r²SCAN+U predicts that FeKO$_3$ (space group I4$_1$32) has a net magnetic moment of 0.00 μB per atom.
HSEsol gives Ag2TeSe2S (space group Cc) a net magnetic moment of 0.00 μB per atom.
r²SCAN+U gives ZnCrF7 (space group Imma) (remark: the magnetic order is undecided) a net magnetic moment of 0.00 μB per atom.
r²SCAN+rVV10 predicts that Be$_2$MnNi$_2$ (space group I4mm) has a net magnetic moment of 0.00 μB per atom.
GGA-PBE predicts that FeGeIr (space group F$\bar{4}$3m) has a net magnetic moment of 1.00 μB per atom.
r²SCAN predicts that CoP$_2$W$_2$ (space group P$\bar{4}$m2) has a net magnetic moment of 0.00 μB per atom.
r²SCAN+rVV10 predicts that AgCsMg$_2$Te$_3$ (space group Ama2) has a net magnetic moment of 0.00 μB per atom.
r²SCAN+U predicts that VWF6 (space group R-3) has a net magnetic moment of 0.62 μB per atom.